{"formula": "Ti2IrCu", "sg": "Cmcm", "case": "193Ir Mössbauer spectrum", "xc": "r2SCAN", "iridium quadrupole splitting Δ [mm/s]": -0.74, "EFG tensor eigenvalue Vzz for Ir [×10²¹ V/m²]": -4.80, "iridium electric field gradient (EFG) asymmetry parameter": 0.15}
{"formula": "sodium yttrium sulfate", "sg": "P2_1/m", "case": "temperature: 300 K", "xc": "r2SCAN", "lattice thermal conductivity along the a axis within a single 100 nm grain [W/m-K]": 2.2}
{"formula": "Y3Fe2CoNi6", "sg": "R-3m", "xc": "r2SCAN", "PDOS(EF) of yttrium 4d orbitals per eV per atom of Y": 0.40, "PDOS(EF) of iron 3d orbitals per eV per atom of Fe": 0.58, "PDOS(EF) of cobalt 3d orbitals per eV per atom of Co": 0.79, "PDOS(EF) of nickel 3d orbitals per eV per atom of Ni": 0.39}
{"formula": "Hf3Zr3PtBi2", "sg": "P-62m", "xc": "r2SCAN", "EFG tensor eigenvalue Vzz for Pt [×10²¹ V/m²]": 28.7, "platinum electric field gradient (EFG) asymmetry parameter": 0.00, "EFG tensor eigenvalue Vzz for Bi [×10²¹ V/m²]": -0.36}
{"formula": "Pa2CHTe2", "sg": "Ibam", "xc": "HSE06", "magnitude of the largest Pa magnetic moment within atomic spheres [Bohr magnetons]": 0.68}
{"formula": "Sr3Co(CN)3", "sg": "P6_3/m", "case": "temperature: 300 K", "xc": "r2SCAN", "lattice thermal conductivity along the a axis within a single 100 nm grain [W/m-K]": 1.5, "lattice thermal conductivity along the b axis within a single 100 nm grain [W/m-K]": 1.5, "lattice thermal conductivity along the c axis within a single 100 nm grain [W/m-K]": 3.2}
{"formula": "Ni3Ir2", "sg": "R-3m", "xc": "r2SCAN", "energy width ΔE of the hyperbolic window [eV]": 0.00}
{"formula": "Cs9GaO4", "sg": "I4/mcm", "xc": "r²SCAN+rVV10", "barycentre of the filled part of the O 2p band referenced to the valence band edge Ev [eV]": -2.98}
{"formula": "Co6RhIr", "sg": "P-6m2", "case": "193Ir Mössbauer spectrum", "xc": "r2SCAN", "iridium quadrupole splitting Δ [mm/s]": 0.06, "EFG tensor eigenvalue Vzz for Ir [×10²¹ V/m²]": 0.38, "iridium electric field gradient (EFG) asymmetry parameter": 0.00}
{"formula": "Tl2Pb3HgCl8", "sg": "R3m", "xc": "r²SCAN+rVV10", "EFG tensor eigenvalue Vzz for Hg [×10²¹ V/m²]": -5.29, "mercury electric field gradient (EFG) asymmetry parameter": 0.00, "abs(CQ) for Hg [MHz]": 49.5, "Hg NQR frequency ν_NQR (highest line) [MHz]": 24.7}
{"formula": "TiCoPt2", "sg": "P4/mmm", "xc": "r2SCAN", "EFG tensor eigenvalue Vzz for Pt [×10²¹ V/m²]": 5.71, "platinum electric field gradient (EFG) asymmetry parameter": 0.07}
{"formula": "La6RuIrAu2", "sg": "P2_1/c", "xc": "r2SCAN", "abs(CQ) for Ir [MHz]": 201, "Ir NQR frequency ν_NQR (highest line) [MHz]": 106, "EFG tensor eigenvalue Vzz for Au [×10²¹ V/m²]": -9.68, "gold electric field gradient (EFG) asymmetry parameter": 0.61, "abs(CQ) for Au [MHz]": 128, "Au NQR frequency ν_NQR (highest line) [MHz]": 67.9}
{"formula": "BaAg2SnSe3S", "sg": "P1", "xc": "r²SCAN+rVV10", "S a-axis RMS displacement at 298 K [angstrom]": 0.130, "rms displacement of S along the b axis at 298 K [angstrom]": 0.110, "r.m.s. amplitude of thermal vibration of S along the c-axis at T = 298 K [angstrom]": 0.122}
{"formula": "C14 TaCo2", "xc": "r2SCAN", "stiffness constant D in the magnon dispersion E = Dq² [meV Å²]": 365, "Aex [pJ/m]": 12}
{"formula": "rhombohedral perovskite lanthanum aluminate", "case": "La-site Sr paired with La-site Sr", "xc": "HSE06", "remark": "shallow levels aren't counted", "lower limit of the stable charge-state range [e]": -2}
{"formula": "amorphous As14Se59Te27", "xc": "r2SCAN", "static relative permittivity εr": 15.497}